First-principles data

Compound, Case, Functional, Remark, Quadrupole coupling C_Q of ¹¹⁵In [MHz]
amorphous InGaZnO4, "In atom (bonded to 6 O; 3.94 Å from the defect) at an O vacancy (charge 0; the missing O was bonded to 2 Ga and 1 Zn; nearest metals Ga at 1.6 Å, Zn at 1.6 Å, Ga at 1.7 Å, Zn at 3.1 Å and In at 3.3 Å)", LAK on r2SCAN geometries, "such values missed their lab check, which had only other elements; a learned potential made the glass", -210